r2SCAN+rVV10 run on α-cristobalite SiO2(101) slab carrying 4.9 OCH3 per nm² of surface, surface O atom (bonded to Si, and to Al of the adsorbate; 1.3 Å below the adsorbate-free surface's top heavy atom) beside reacted AlMe2Cl (split into CH3AlCl (on O) and C2H6 (with CH3 from the slab, with no bond to the surface)), coverage 0.61 × 10¹⁴ cm⁻² (remark: other products may be lower) finished: O-Si bond distance = 1.59 Å, O–Al(ads) bond length = 1.73 Å